With DD-RSH-CAM, we obtain for Cd-site vanadium in hexagonal CdS a closest vanadium–sulfur distance, charge state +1 of 2.35 angstrom, a displacement of V from the lattice site in charge state +1 of 0.01 angstrom, a closest vanadium–sulfur distance, charge state 0 of 2.47 angstrom and a displacement of V from the lattice site in charge state 0 of 0.12 angstrom.